First-principles data

Zr36SiO36(100) surface [Cm] was studied in PBEsol, where its specific surface energy equals 1.7 J/m².
Within r²SCAN+rVV10, SbAs3Se6(102) surface [P21/m] is found to have a specific surface energy of 0.3 J/m².
Hf3BN(100) surface [Pnma] was studied in r2SCAN, where its specific surface energy equals 2.7 J/m².
The (10-14) surface of Ge2SeS [R3m] was studied in r²SCAN+rVV10, where its specific surface energy equals 0.4 J/m².
CsPt3In2Ga2(001) surface [P4mm] was studied in r²SCAN+rVV10, where its specific surface energy equals 0.5 J/m².
Within r²SCAN+rVV10, the (10-14) surface of Pt2BP7F24 [R3m] is found to have a specific surface energy of 0.1 J/m².
Mg2CdF6(311) surface [Pbcn] was studied in r²SCAN+rVV10, where its specific surface energy equals 0.8 J/m².
AlB2-type MgB2(0001) surface was studied in r²SCAN+rVV10, where its specific surface energy equals 2.3 J/m².
Within LDA, Ti4Ta2Sn3C4(0001) surface [P-6m2] is found to have a specific surface energy of 0.8 J/m².
Be5Sb2Te4(061) surface [C2221] was studied in r²SCAN+rVV10, where its specific surface energy equals 0.6 J/m².
Within r2SCAN, La2Hg5Sn3(151) surface [Cmmm] is found to have a specific surface energy of 0.6 J/m².
Within r2SCAN, RuTaO4(110) surface [I41md] is found to have a specific surface energy of 1.5 J/m².
Within r2SCAN, Ba2Cd3O5(105) surface [Immm] is found to have a specific surface energy of 0.7 J/m².
Within r²SCAN+rVV10, ZnAl2SnAs4(211) surface [I-42m] is found to have a specific surface energy of 1.0 J/m².
Within r²SCAN+U, double perovskite Ba2NiMoO6(111) surface is found to have a specific surface energy of 1.0 J/m².
Ti2BN(10-12) surface [P-3m1] was studied in r2SCAN, where its specific surface energy equals 2.0 J/m².
Within r2SCAN, the (01-12) surface of NaTa3N4 [P-3m1] is found to have a specific surface energy of 1.3 J/m².
Li3Zn4NbSe4S4(113) surface [P-4] was studied in r2SCAN (remark: perhaps lowered by a distortion), where its specific surface energy equals 0.5 J/m².
Within PBEsol, Ti5Ga2(001) surface [Imma] is found to have a specific surface energy of 2.1 J/m².
Pb6S5(131) surface [C2/m] was studied in r²SCAN+rVV10, where its specific surface energy equals 0.3 J/m².
Within r²SCAN+rVV10, Cd3Si2Se6(0001) surface [P-31c] is found to have a specific surface energy of 0.4 J/m².
Mg7NiO8(112) surface [P4/mmm] was studied in r²SCAN+U, where its specific surface energy equals 3.2 J/m².
LiSbS2(001) surface [Pnma] was studied in r²SCAN+D4, where its specific surface energy equals 0.3 J/m².
Within r²SCAN+rVV10, ordered Mg0.5Hg0.5Te(01-15) surface [R3m] (remark: may be polar) is found to have a specific surface energy of 0.4 J/m².
Ce2ZrO6(311) surface [C2/c] was studied in r2SCAN, where its specific surface energy equals 1.0 J/m².
half-Heusler TiPtGe(110) surface was studied in r2SCAN, where its specific surface energy equals 2.1 J/m².
LiAl5Te8(100) surface [C2] was studied in r²SCAN+rVV10, where its specific surface energy equals 0.5 J/m².
Within r²SCAN+rVV10, C12As4N12BrF31(010) surface [P1] is found to have a specific surface energy of 0.1 J/m².
NbV3Re4(112) surface [I4/mmm] was studied in r2SCAN, where its specific surface energy equals 3.6 J/m².
Within r2SCAN, the (10-14) surface of La4HfN5 [R-3m] is found to have a specific surface energy of 0.9 J/m².
Within r2SCAN, Hf2CN(001) surface [I41/amd] is found to have a specific surface energy of 1.8 J/m².
Within r²SCAN+rVV10, the (011) surface of Ta2FeIrGeSb [Pmn21] (no spin) (remark: may be polar) is found to have a specific surface energy of 2.6 J/m².